DFT results

Formula & System & Method & Remark & Number of contacts from film N to electrode Pt, normalized by interface area [per nm²] & Shortest N(film)–Pt(electrode) distance [Å] & Mean separation of film N and electrode Pt atoms in contact across the interface [Å] & Number of contacts from film Al to electrode Pt, normalized by interface area [per nm²] & Shortest Al(film)–Pt(electrode) distance [Å] & Mean separation of film Al and electrode Pt atoms in contact across the interface [Å] \\
\hline
short-circuited Pt(111)/wurtzite AlN(0001)/Pt(111) capacitor & 8 cation planes thick, fcc Pt strained to fit the film, abrupt single-domain model, with 1/3 N added for each outermost cation at its top interface, polarized toward the top interface, at the interface that the polarization points away from & r²SCAN+rVV10 & not checked against measurements; an electrode reconstructed & 12.0 & 2.15 & 2.16 & 28.0 & 2.82 & 3.00 \\